| crystal | case | theory | density of states N(E) averaged over approximately E_F ± 0.4 eV [states/eV per atom] |
|---|---|---|---|
| β-tin Si | (001) surface plane, film thickness 4.0 Å | BLYP | 0.453 |